{"compound": "monoclinic PdCoNiAuIn6", "space_group": "Pm", "method": "SCAN", "remark": "doubtful: it includes the strain energy of another functional's geometry", "enthalpy of mixing ΔH_mix from the Pm end members PdNi2AuIn6 and PdCo2AuIn6 [meV per atom]": -4.037}